DFT (PBE) predicts that L12 Fe3Pd [Pm-3m] has a density of states within about 0.4 eV of the Fermi level of 1.099 states/eV per atom, a spin polarisation near the Fermi level of -63.50 % and a largest spin moment on one atom of 2.718 μB.
SevenNet-l3i5 (machine-learned potential) predicts that Bi on the Cd site in CdZn3S3Se [R3m] (1 in 4) has a substitution energy of 1.4 eV.
DFT (PBEsol) gives a (1 0 0) slab of intermetallic Cu4Al3 [C2/m] (12.7 Å film) a mean distance to the nearest neighbour of 2.507 Å, a distance between the film's outermost nuclei of 11.64 Å and a shortest distance between two atoms of 2.470 Å.
optB88-vdW predicts that a neutral C vacancy in Ti4HgPbC2 [P-6m2] (32-atom cell) has a density of states within about 0.4 eV of the Fermi level of 0.569 states/eV per atom.
DFT (PBE) gives Si2CGe [R3m] (remark: doubtful: it includes the strain energy of another functional's geometry) a formation energy of 0.4 eV/atom.
PET-MAD-S 1.6 (machine-learned potential) gives a neutral H interstitial defect in A15 Nb3Ga (32-atom cell, Nb-rich) a formation energy of -0.3 eV.
DFT (PBE) gives the (10-10) surface of NiAs-type SnCu [P63/mmc] (3.5 Å film) (remark: doubtful: it includes the strain energy of another functional's geometry) a surface energy of 0.8 J/m2.
DFT-LDA predicts that a 2D form of Mo2S3Se [P21/m] (1 layer) has a hole mass (harmonic mean over directions) of 0.615 m_e.
DFT (r2SCAN) gives a neutral monovacancy (site 1 of 8) in elemental rubidium [P1] (24-atom cell, from the pure elements) (remark: doubtful: it includes the strain energy of another functional's geometry) a formation energy of 0.2 eV.
MACE-MPA-0 (machine-learned potential) predicts that Al5SbP3As [P1] has a bulk modulus of 85 GPa.
DFT (PBE) predicts that hafnium zirconium carbide (Hf3Zr2C5) [C2/m] has a lattice constant a of 5.723 Å, a lattice constant b of 3.305 Å and a lattice constant c of 13.63 Å.
DFT (PBEsol) predicts that the (100) surface of CrNbO4 [I-4m2] (3.9 Å film) has a surface energy of 0.7 J/m2.
DFT (PBE) predicts that Ta on the Nb site in niobium vanadium oxide (NbVO5) [P1] (1 in 4) has a lattice constant a of 3.735 Å, a lattice constant b of 4.061 Å, a lattice constant c of 6.477 Å, a mean distance from the doped site to its 4 nearest neighbours of 1.923 Å and a change in volume per atom of -0.465 %.
PBE+D3(BJ) gives a 2D form of tetragonal silver(I) iodide [P4/nmm] (2 layers) an ionization potential of 5.5 eV.
DFT (PBE) predicts that the (100) surface of TiSiO4 [Pmn21] (8.5 Å film) has a calculated smallest direct gap of 2.191 eV.
DFT (PBE) predicts that a (0 1 0) slab of gallium aluminum phosphide (Ga3Al2P5) [Cm] (7.7 Å film) has a calculated band gap of 1.3 eV.
DFT (r2SCAN) gives BaSrAlNbO6 [I4/mmm] (remark: doubtful) an electron effective mass of 0.44 m_e.
DFT (r2SCAN) gives a 2D form of niobium molybdenum sulfide (NbMoS4) [Cm] (3 layers) a work function of 6.2 eV.
r2SCAN+D3(BJ) predicts that Na4Sb4Se7S [R3m] has an electron effective mass of 0.20 m_e.
DFT (r2SCAN) predicts that neutral interstitial Ni in cobalt nickel silicide (CoNi3Si8) [Pmmm] (24-atom cell, from the pure elements) has a formation energy of 0.9 eV.
PBE+D3(BJ) predicts that a neutral Zr-on-Hf antisite in HfZrS4 [P2/m] (24-atom cell, from the pure elements) has a formation energy of 0.1 eV.
DFT (PBE) gives a neutral Al vacancy (site 1 of 4) in Al4P3As [R3m] (32-atom cell) (remark: doubtful: the moment doesn't fit the electron count, so bands are partly filled on this k-mesh) a net spin moment of the cell of 1.222 μB and a largest spin moment on one atom of 0.114 μB.
DFT-LDA gives a 2D form of 1T-TiSSe (1 layer) (remark: doubtful) a work function of 5.7 eV.
PBE0 predicts that N substituting for O (4-fold site) in monoclinic HfO2 [P21/c] (12.5% N) has a calculated widest gap near the Fermi level of 2.922 eV, a calculated gap between filled and empty levels of 2.371 eV, a net spin moment of the cell of 1 μB and a largest spin moment on one atom of 0.512 μB. When undoped HfO2 (monoclinic, P21/c) is measured, the band gap is 5.8 eV.